When GeO2 (amorphous) is measured, the bulk modulus is 23.9 GPa. DFT (LDA) predicts that pyrite-type GeO$_2$ has a bulk modulus B of 266 GPa.